Calculated properties

When substitutional Sc on the Ge site in beta-Ge3N4 in No. 176 (substituted fraction x = 1/12) is calculated with HISS, the theoretical widest DOS gap near the Fermi level EF is 2.934 eV, the theoretical HOMO-LUMO energy gap ΔEHL is 0.000 eV, the total spin moment ms of the cell is 1 μB and the highest spin magnetic moment among all atomic sites is 0.303 μB.
When rhombohedral Bi2S2Te in No. 166 is calculated with rVV10, the theoretical min. direct gap is 0.933 eV.
We ran PET-OMat-S (machine-learned potential) on the (110) surface of monoclinic Zr8C3N2 in No. 12 (t_film = 16.7 Å) and found that its surface energy γ is 1.7 J m-2.
When the (010) surface of orthorhombic Co3NiCu3 in No. 44 (t_film = 3.5 Å) is calculated with PBEsol+DMFT, the theoretical Eg is 0.0 eV.